First-principles data

CuInHf₂O₆ in R3, No. 146, neutral interstitial Hf (Hfᵢ), periodic cell with 70 atoms | r²SCAN+D3(BJ) | calculated widest gap near the Fermi level: 1.382 eV | calculated gap between filled and empty levels: 1.382 eV
CrRh₃ in P6̄m2, No. 187 | HSE03 | calculated band gap: 0.00 eV
CsMnBr3 in P63/mmc, (10-10) surface, 19.6 Å film | r2SCAN (remark: not the ground state) | net moment: 1.00 μB/atom
A15 Nb₃In, Hg-on-In substitution (Hg_{In}), 1-in-8 replacement | MS2 (remark: doubtful: it includes the strain energy of another functional's geometry) | substitution energy: 0.32 eV
(112̄0) SrCuP surface in P6̄m2, No. 187, film 6.1 angstroms in thickness | r2SCAN | calculated smallest direct gap: 0.507 eV
CrGa₂Sb₂ in Ibam, No. 72 | PBEsol | volume: 20.1 Å³/atom
Mg4Au2Ag3 in P-3m1, Pd substituting for Ag (14-fold site), 1 in 12 | r2SCAN | substitution energy: -0.66 eV
Y₃Au₂Al in P4/mmm, No. 123, neutral B interstitial defect (Bᵢ), periodic cell with 24 atoms | PBEsol | density of states within about 0.4 eV of the Fermi level: 0.586 states/eV per atom
HfTa₅W₆ in C2/m, No. 12, neutral Ta monovacancy (V_{Ta}) (site 2 of 3), periodic cell with 24 atoms | r2SCAN | mean outward shift of the defect site's first shell of neighbours: -0.083 Å | largest shift of a host atom: 0.094 Å
Sr2Ti2Bi2OF2 in I4/mmm | LDA | volume: 19.3 Å³/atom
CaNiRuGe2 in I-4m2 | r2SCAN | density of states within about 0.4 eV of the Fermi level: 0.396 states/eV per atom
Fr₂KAlCl₆ in Fm3̄m, No. 225 | PBEsol | bulk modulus: 21 GPa